DFT results

| Compound | Case | Functional | Remark | O 1s XPS binding energy shift (initial-state approximation) referenced to the mean of all O sites in the defect-free film [eV] | Initial-state ΔBE(O 1s) vs. the same atom without the defect [eV] |
|---|---|---|---|---|---|
| amorphous InGaZnO4 (cooled at 3 K/ps) | O atom (bonded to 2 In, 1 Ga and 1 Zn; 2.87 Å from the defect) at an O vacancy holding two H (charge 0; as two H on metals; the missing O was bonded to 2 In and 1 Ga; nearest metals Ga at 1.9 Å, In at 2.0 Å, In at 2.5 Å, Zn at 3.1 Å and Ga at 3.4 Å) | DFT-r2SCAN | not checked against measurements; a learned potential made the glass; with the core hole its sign may differ | 0.31 | -0.05 |